Calculated properties

GFN1-xTB (tight binding) run on B₅P₃N₂ in R3m finished: hole conductivity effective mass (directional harmonic mean) = 0.318 m₀, isotropic shear modulus μ (Hill approximation) = 149.6 GPa, Hill-averaged Young's modulus = 367.5 GPa, c11 = 403.2 GPa, c12 = 134.5 GPa